Computed values

DFT (PBE) run on Cu₃Sn [Pmmn] (remark: doubtful) finished: maximum first-shell bond length around copper = 3.023 Å